Fe1 Ir2 Mg1 in #225
functional: PBEsol
elastic Debye temperature: 372.2 K

Ir1 Mn2 in #227
functional: BEEF-vdW
volume: 12 Å³/atom